DFT results

[r²SCAN+rVV10] anatase TiO2 supercell of 8 formula units with 2 Sc and 1 W substituting for Ti, energetically most favorable arrangement found, stress-free monoclinic cell (Cm) (remark: not checked against measurements): effective CN of Sc atoms = 5.9, maximum Sc displacement from the ideal position = 0.08 Å, average W–ligand bond length = 1.904 Å, minimum bond length around W = 1.866 Å, effective CN of W atoms = 5.8, maximum W displacement from the ideal position = 0.04 Å
[r²SCAN+rVV10] tetragonal (P42/nmc) phase of ZrO2 with cation-site Sc on 12.5% of cation sites and anion-site F on 6.25% of anion sites, zero external stress, random alloy modelled by one Zr28Sc4O60F4 SQS: average effective coordination number of Sc = 6.4, mean bond distance of Sc to its bonded neighbours = 2.133 Å, average effective coordination number of Zr = 6.6, mean bond distance of Zr to its bonded neighbours = 2.149 Å, average effective coordination number of O = 3.3, mean bond distance of O to its bonded neighbours = 2.144 Å
[r²SCAN+rVV10] polar orthorhombic (Pca21) Hf0.5Zr0.5O2 with Sc on 3.12% of the cation sites and P on 3.12% of the cation sites, zero external stress, random alloy modelled by one Hf15Zr15ScPO64 SQS: average effective coordination number of Sc = 6.5, mean bond distance of Sc to its bonded neighbours = 2.161 Å, average effective coordination number of Hf = 6.6, mean bond distance of Hf to its bonded neighbours = 2.122 Å, average effective coordination number of Zr = 6.6, mean bond distance of Zr to its bonded neighbours = 2.140 Å
[r²SCAN+rVV10] monoclinic (P21/c) Hf0.5Zr0.5O2 with Gd on 3.12% of the cation sites, Sc on 3.12% of the cation sites and compensating vacancies on 1.56% of the O sites, stress-free, one quasi-random Hf15Zr15GdScO63 cell: average effective coordination number of Sc = 5.9, mean bond distance of Sc to its bonded neighbours = 2.112 Å, average effective coordination number of O = 3.4, mean bond distance of O to its bonded neighbours = 2.135 Å